| Crystal | Symmetry | System | Theory | Remark | Result |
|---|---|---|---|---|---|
| TlNdS2 | R-3m | interstitial S | r2SCAN+rVV10 with HSE06 band edges | further charges may be stable; 4f levels left out | transition level (2-/0) above Ev 1.17 eV; transition level (2-/0) below Ec 0.99 eV |
| trigonal Mg₂Sb₂Sr | P3̄m1 | (101̄2) surface plane, terminated by a half-occupied layer of Sr, with Mg beneath | r2SCAN+rVV10 | - | surface energy γ 0.7 J/m^2 |